Simulation summary

LaTiTaO6 (P312) was studied in DFT-HSE06, where its magnetic moment equals 0.00 μB/atom.
HfGeS₃ (P2₁/m) was studied in HSE06+D3, where its magnetic moment equals 0.00 μB/atom.